Crystal; System; Theory; Remark; Largest cumulative energy rise from any state to a later one on the reaction and desorption pathway [eV]
ScF3(100) at its fivefold site; ligand transfer F* + Hacac → acac* + HF, which hands acac to a top Sc atom (originally bonded to 5 F), 1.62 nm² cell; rev-vdW-DF2//r2SCAN+rVV10; "r2SCAN+rVV10 missed its lab check on barriers; a higher saddle may lie on the way; a lower path may exist; a more strongly bound state lies off this path"; 1.00